Computed values

Ta$_{3}$FeCu$_{3}$O$_{12}$ (R$\bar{3}$), temperature: 300 by Boltzmann equation in PET-OMat, on a structure that the potential relaxed and DFT didn't (remark: without scattering by spins) => lattice thermal conductivity along the b axis at 300 K from the Boltzmann transport equation with a machine-learning potential 7.59 W/(m·K), c-axis κ$_{lat}$ at 300 K from Boltzmann transport with a machine-learned force field 9.21 W/(m·K)
alpha-MoCuO$_{4}$ (P$\bar{1}$), temperature: 300 by Boltzmann equation in PET-OMat, on a structure that the potential relaxed and DFT didn't (remark: without scattering by spins) => lattice thermal conductivity along the b axis at 300 K from the Boltzmann transport equation with a machine-learning potential 0.94 W/(m·K), c-axis κ$_{lat}$ at 300 K from Boltzmann transport with a machine-learned force field 0.73 W/(m·K)
Mg4VO5 (R-3m), temperature: 300 by Boltzmann equation in PET-OMat, on a structure that the potential relaxed and DFT didn't (remark: without scattering by spins) => lattice thermal conductivity along the b axis at 300 K from the Boltzmann transport equation with a machine-learning potential 22.77 W/(m·K), c-axis κ$_{lat}$ at 300 K from Boltzmann transport with a machine-learned force field 15.47 W/(m·K)
PdNiO$_{2}$ (Pmmm), temperature: 300 by Boltzmann equation in PET-MAD, on a structure that the potential relaxed and DFT didn't (remark: without scattering by electrons) => lattice thermal conductivity along the b axis at 300 K from the Boltzmann transport equation with a machine-learning potential 99.10 W/(m·K), c-axis κ$_{lat}$ at 300 K from Boltzmann transport with a machine-learned force field 98.96 W/(m·K)
InTaRu$_{2}$ (Fm$\bar{3}$m), temperature: 300 by Boltzmann equation in PET-MAD, on a structure that the potential relaxed and DFT didn't (remark: without scattering by electrons) => lattice thermal conductivity along the b axis at 300 K from the Boltzmann transport equation with a machine-learning potential 19.52 W/(m·K), c-axis κ$_{lat}$ at 300 K from Boltzmann transport with a machine-learned force field 19.52 W/(m·K)
Ti$_{2}$BiGdO$_{7}$ (P2$_{1}$), temperature: 300 by Boltzmann equation in PET-OMat, on a structure that the potential relaxed and DFT didn't (remark: without scattering by spins) => lattice thermal conductivity along the b axis at 300 K from the Boltzmann transport equation with a machine-learning potential 1.07 W/(m·K), c-axis κ$_{lat}$ at 300 K from Boltzmann transport with a machine-learned force field 0.92 W/(m·K)
FeAlBP3O12 (P63), temperature: 300 by Boltzmann equation in PET-OMat, on a structure that the potential relaxed and DFT didn't (remark: without scattering by spins) => lattice thermal conductivity along the b axis at 300 K from the Boltzmann transport equation with a machine-learning potential 4.29 W/(m·K), c-axis κ$_{lat}$ at 300 K from Boltzmann transport with a machine-learned force field 6.29 W/(m·K)
VCr$_{2}$BaO$_{6}$ (Cmc2$_{1}$), temperature: 300 by Boltzmann equation in PET-OMat, on a structure that the potential relaxed and DFT didn't (remark: without scattering by spins) => lattice thermal conductivity along the b axis at 300 K from the Boltzmann transport equation with a machine-learning potential 7.63 W/(m·K), c-axis κ$_{lat}$ at 300 K from Boltzmann transport with a machine-learned force field 2.69 W/(m·K)